Compound  Space group  System  Theory  Result  measured
CaN2  Cmcm  -  DFT-r2SCAN  density 2.63 g/cm³; cohesive energy 4.50 eV/atom; states at Fermi level 0.26 per eV per atom  -
CoNiPd2  Fm-3m  -  DFT-r2SCAN  density 10.38 g/cm³; energy above competing phases 62 meV/atom; cohesive energy 4.36 eV/atom; states at Fermi level 0.71 per eV per atom  -
La2V2Ge3  Ima2  -  DFT-r2SCAN  density 6.03 g/cm³; energy above competing phases 247 meV/atom; cohesive energy 4.59 eV/atom; states at Fermi level 0.53 per eV per atom  -
KY2NiO4  C2/m  -  r²SCAN+U  density 4.49 g/cm³  -
1T-VSe₂  -  -  r²SCAN+rVV10  density 5.62 g/cm³; energy above competing phases 12 meV/atom; cohesive energy 4.28 eV/atom; states at Fermi level 0.46 per eV per atom  -
SrLuCuTe₃  Cmcm  -  r²SCAN+rVV10  density 6.87 g/cm³; energy above competing phases -11 meV/atom; cohesive energy 4.39 eV/atom  -
Co₂HfSnO₆  P3  -  r²SCAN+U+rVV10  density 7.50 g/cm³; energy above competing phases 30 meV/atom  -
MgPdTe  F-43m  -  r²SCAN+rVV10  density 6.75 g/cm³; energy above competing phases 28 meV/atom; cohesive energy 3.66 eV/atom; states at Fermi level 0.03 per eV per atom  -
Ca2Bi2(PO4)3Cl  P1  -  r²SCAN+rVV10  density 4.77 g/cm³; cohesive energy 5.30 eV/atom  -
Li₅AsH₂  Cmmm  -  r²SCAN+rVV10  density 1.98 g/cm³; energy above competing phases 54 meV/atom; cohesive energy 2.57 eV/atom  -
Y₃AlN₄  Pca2₁  -  DFT-r2SCAN  density 5.25 g/cm³; energy above competing phases 91 meV/atom; cohesive energy 6.17 eV/atom  -
rock salt CrN  -  -  DFT-r2SCAN  density 6.17 g/cm³; energy above competing phases -315 meV/atom; cohesive energy 5.00 eV/atom  density = 6.1 g/cm³ (NaCl type, X-ray density, X-ray powder diffraction), cohesive energy = 5.15 eV per atom (rock-salt)
ScTiN₂  P4/mmm  -  DFT-r2SCAN  density 4.85 g/cm³; energy above competing phases 37 meV/atom; cohesive energy 6.60 eV/atom; states at Fermi level 0.28 per eV per atom  -
CuAuTa₂Se₅  P2₁/m  -  r²SCAN+rVV10  density 8.85 g/cm³; energy above competing phases 69 meV/atom; cohesive energy 4.87 eV/atom; states at Fermi level 0.28 per eV per atom  -
CoCO3F  P2/m  -  r²SCAN+U+rVV10  density 2.86 g/cm³; energy above competing phases 141 meV/atom  -
Mg₇Mo₂O₁₀  C2/m  -  r²SCAN+U  density 4.42 g/cm³; energy above competing phases 108 meV/atom  -
Mn₃RhN antiperovskite  -  -  DFT-r2SCAN  density 7.73 g/cm³; energy above competing phases -20 meV/atom; cohesive energy 4.50 eV/atom; states at Fermi level 0.39 per eV per atom  -
Na₄CdOF₄  P4/mmm  -  DFT-r2SCAN  density 3.99 g/cm³; energy above competing phases 32 meV/atom; cohesive energy 3.75 eV/atom  -
V₄MnCo₃  Im-3m  -  DFT-r2SCAN  density 7.56 g/cm³; energy above competing phases 43 meV/atom; cohesive energy 4.66 eV/atom; states at Fermi level 0.45 per eV per atom  -
CaSi₂Sb  P-1  without spin polarization  DFT-r2SCAN  density 3.47 g/cm³; cohesive energy 3.98 eV/atom; states at Fermi level 0.097 per eV per atom  -
Sc2Ag3Sb3  R3c  -  r²SCAN+rVV10  density 6.87 g/cm³; energy above competing phases 107 meV/atom; cohesive energy 3.75 eV/atom; states at Fermi level 0.09 per eV per atom  -
Mn₄Sn  I4/m  -  DFT-r2SCAN  density 6.96 g/cm³; energy above competing phases -4 meV/atom; cohesive energy 3.28 eV/atom; states at Fermi level 0.49 per eV per atom  -
Sc₆Ge  P-31m  -  DFT-r2SCAN  density 3.29 g/cm³; energy above competing phases 254 meV/atom; cohesive energy 4.10 eV/atom; states at Fermi level 0.25 per eV per atom  -
WBe₂C₂  P6₃/mmc  -  DFT-r2SCAN  density 9.24 g/cm³; energy above competing phases 12 meV/atom; cohesive energy 6.39 eV/atom; states at Fermi level 0.06 per eV per atom  -